Simulation summary

compound  space group  case  functional  computed widest band gap in the vicinity of the Fermi level [eV]  computed energy gap between occupied and unoccupied states [eV]  expt.
monoclinic HfO2  P2_1/c  hafnium-site tin (SnHf), 1/8 substitution  DFT-PBEsol  3.511  3.511  undoped HfO2 (monoclinic, P21/c): band gap 6.0 eV (approximate)